* Pb4Sn2S5Se (space group Pm), P substituting for S (site 1 of 5), 1 in 20: LDA (remark: doubtful) substitution energy E_sub 1.49 eV
* YSc4AlN6 (space group Cm), C substituting for N (next to 1 Al, 3 Sc and 2 Y), 1 in 12: PET-MAD-S 1.6+D3(BJ) (machine-learned potential) substitution energy E_sub 4.15 eV